Computed values

| formula | space group | theory | remark | computed band gap narrowing due to unoccupied surface states [eV] | computed extension of filled surface states into the gap from the valence band edge [eV] | computed part of the energy gap Eg taken up by surface states [eV] |
|---|---|---|---|---|---|---|
| orthorhombic PoO(TeO3) | Pnma, orthorhombic | a search for surface states (r2SCAN+rVV10) | may differ on a face or cut of like energy | 0.06 | 0.00 | 0.06 |
| monoclinic CaMg2AsP | P21/c, monoclinic | a search for surface states (r2SCAN) | - | 0.00 | 0.00 | 0.00 |
| monoclinic CaScAl3O7 | P21, monoclinic | a search for surface states (r2SCAN) | may differ on a face or cut of like energy | 1.94 | 0.04 | 1.99 |
| monoclinic Ag2MgSn2Cl8 | C2, monoclinic | a search for surface states (r2SCAN+rVV10) | may differ on a face or cut of like energy | 0.00 | 0.12 | 0.12 |